Computed values

Crystal; Space group; Functional; K0 [GPa]
Na2Sn2S3; Cm; r2SCAN+rVV10; 25
ordered Ga0.25Al0.75P; Cm; r2SCAN+rVV10; 91
ScSiS3; P-31m; r2SCAN+rVV10; 34
MgAl3NOF12; Cm; r2SCAN+rVV10; 69
Sc4Rh7As6; Im-3m; DFT-r2SCAN; 165
NiGe2O5; R3; r2SCAN+U; 160
Nd2Cu2O5; Pbam; r2SCAN+U; 132
SiS2 (silicon(IV) sulfide); Fdd2; r2SCAN+rVV10; 25
MgAl3; P4/mmm; DFT-r2SCAN; 73
KTlSe; R3m; r2SCAN+rVV10; 19
KBaSnNbO6; F-43m; DFT-r2SCAN; 173
RuSbAs; P21/c; r2SCAN+rVV10; 146
ordered BeSnAs1.5P0.5; C2; DFT-r2SCAN; 71
WAs2Te2; R3m; r2SCAN+rVV10; 33
Mg2GaTi9N12; P-3m1; DFT-r2SCAN; 272
ordered BeSe0.5S0.5; I-42d; DFT-r2SCAN; 88